First-principles data

NbMo8 intermetallic (I4/mmm), (110) face, film thickness 13.3 Å | r2SCAN+D3(BJ) | density of states N(E) averaged over approximately E_F ± 0.2 eV 0.683 states/eV per atom
V3Ga2 intermetallic, (100)-oriented film, thickness ~10 Å, In replacing the outermost Ga atoms | hybrid DFT (HSE06) | density of states N(E) averaged over approximately E_F ± 0.2 eV 0.508 states/eV per atom
MoMn2Al intermetallic (Fm-3m) | DFT (LDA) (remark: doubtful) | density of states N(E) averaged over approximately E_F ± 0.2 eV 0.851 states/eV per atom | average Fermi velocity 2.296 10⁵ m/s | spin polarization near the Fermi level 10.06 % | maximum site-projected spin moment 3.044 μB
AgCu3In intermetallic (P-1) | HSEsol | density of states N(E) averaged over approximately E_F ± 0.2 eV 0.225 states/eV per atom
LaAuCuGa2 (P4/nmm) | r2SCAN+rVV10 | density of states N(E) averaged over approximately E_F ± 0.2 eV 0.530 states/eV per atom
MoCu5 intermetallic (P4/mmm) | HSE12s | density of states N(E) averaged over approximately E_F ± 0.2 eV 0.423 states/eV per atom
La3Mn2N5 (Immm) | hybrid DFT (HSE06) (remark: not the ground state) | density of states N(E) averaged over approximately E_F ± 0.2 eV 0.207 states/eV per atom | spin polarization near the Fermi level -82.58 % | maximum site-projected spin moment 3.116 μB
Ca2PtAu intermetallic (P21/m), (110) face, film thickness 10.2 Å | optB88-vdW | density of states N(E) averaged over approximately E_F ± 0.2 eV 0.389 states/eV per atom